Simulation summary

With PET-OMAD-S (machine-learned potential), we obtain for MgCdTe<sub>2</sub> [R3m] a volume per atom of 33.8 A^3/atom.